DFT results

NiCo5Mn6 (No. 71)
functional: SevenNet-0 (machine-learned potential)
remark: without LO-TO splitting
top zone-centre optical mode: 233 cm⁻¹

ZrTi2Al5 (C2/m), neutral Al-on-Ti antisite, 32-atom cell, from the pure elements
functional: r2SCAN meta-GGA
formation energy E_f: 0.40 eV